DFT results

PBEsol run on Pb4MgSe3Te2 (space group Cm) (remark: doubtful: it includes the strain energy of another functional's geometry) finished: E_form = -0.54 eV atom⁻¹
PBE run on m-HfO2 (001), film thickness 10.5 Å finished: average nearest-neighbour interatomic distance = 1.999 angstrom, vertical distance between the film's topmost and bottommost nuclei = 9.994 angstrom, shortest interatomic distance = 1.971 angstrom
r2SCAN+rVV10 run on 1T-Sc2CCl2 (space group P-3m1), two-dimensional structure, 1 ML finished: E_vac − E_VBM = 6.15 eV
LAK run on zinc-blende GaN (space group F-43m), (110) surface, 9.7 Å film finished: electron affinity χ = 4.08 eV; vs expt.: GaN (P63mc): electron affinity = 4.1 eV